Calculated properties

Within PET-OMAD-S+D3(BJ) (machine-learned potential), Li2TlGaS4 (I-4, tetragonal) is found to have an average volume per atom of 20.5 A^3/atom. Within MS-B86bl, Ir10NiPt (I4/mmm, tetragonal) is found to have an average volume per atom of 13.8 A^3/atom.